At the LDA level, LaSb2O4Br (P4/mmm) shows an electron effective mass of 0.24 m_e.

At the LDA level, tetragonal WRu$_2$Ni (P4/mmm) (remark: without LO-TO splitting) shows a highest zone-center phonon of 236 cm-1.

At the PBEsol level, tetragonal Ca$_2$AgAlTe$_4$ (I$\bar{4}$2m) (remark: doubtful) shows a hole mass (harmonic mean over directions) of 2.287 m_e.

At the HISS+SOC level, cubic ZrCu$_2$Ga (Fm$\bar{3}$m) (ε_[111] = -0.75%, uniaxial) shows a volume of 14.8 Å³/atom.